- Ca2 H2 S3 (R3̄m, rhombohedral): r2SCAN atomic volume 20.3 Å3/atom
- Re6 Se8 Te3 (P1, triclinic): r2SCAN+rVV10 formation enthalpy -0.34 eV per atom
- negatively charged NV center with a back tin atom in cubic SiC strained by (0%, 0%, +1%) at ¹³C and ²⁹Si abundances of 2.1% and 2.4%: r2SCAN hyperfine tensors nuclear memories per centre 0.559
- ZnSiSb2 (I-42d): the study of doping limits (r2SCAN, against HSE06's band edges) p-type pinning energy relative to the VBM -0.28 eV, n-type doping limit below the CBM 0.58 eV